First-principles data

Sn2Te2Se (Cmc21) | DFT-PBEsol | D_calc: 6.535 g/cm3 | nearest-neighbor distance averaged over all atoms: 2.912 Å | unit-cell edge length a: 4.144 Å | cell length b: 23.54 Å | cell parameter along the c axis: 5.955 Å | mean Sn-site bond distance (CN = 6): 3.034 Å